compound  case  method  remark  CBM-referenced Gamma-valley energy of the dopant-free host [eV]  doping-induced shift of the Γ valley relative to the conduction band edge [eV]  E_C at 0.94 of ΓM minus E_CBM (undoped host) [eV]  change upon doping in the energy offset from the CBM of the conduction valley at fractional position 0.94 on the path from Γ to M [eV]
cadmium-doped GaAlAs2 (P-4m2) with [Cd_Ga] = 1.4×10²¹ cm⁻³ (12.5% of that sublattice)  ordered alloy, periodic array of neutral dopants, at the undoped r2SCAN lattice, no spin-orbit coupling  DFT-r2SCAN  not checked against measurements  0.074  0.017  0.303  -0.072